[hybrid DFT (HSE06)] Ni₂Cu₃Al₃ (space group #189) (remark: doubtful: it includes the strain energy of another functional's geometry): formation enthalpy = -0.4 eV/atom
[MACE-MPA-0 (machine-learned potential)] Ag₂HPO₄ (space group #151): formation enthalpy = -1.4 eV/atom
[PET-OMat-S (machine-learned potential)] InSn₃Se₄ (space group #123): formation enthalpy = -0.4 eV/atom
[DFT (r2SCAN)] Cd₃ZnSTe₂Se (space group #6): formation enthalpy = -0.6 eV/atom